First-principles data

| compound | case | method | remark | mean bond length ⟨r⟩ of the stretching bonds [angstrom] |
|---|---|---|---|---|
| α-cristobalite SiO2(101) with 4.9 single silanols per nm² | band of the symmetric N-C stretch of CH3 bonded to N (mixed with the N-N stretch of NH bonded to Hf and N; one mode per cell) at the reacting site after the step O-HfCl3* + Me2NNH2 → O-HfCl2(NHNMe2)* + HCl (earlier: HfCl4 binds at O-H and loses Cl as HCl), 1.6 nm² cell | PBEsol | the product may have lower forms | 1.465 |